Compound & Space group & System & Method & Total spin population on the C atoms [electrons] & Total spin population on the Cu atoms [electrons] & Total spin population on the Si atoms [electrons] \\
\hline
4H-SiC & P63mc & Cu on Si's site, 4H polytype, charge 0, spin 3/2, on the hexagonal site of Si, about C3v symmetry & DD-PBE0 on HSE06 geometries & 2.12 & 0.68 & 0.20 \\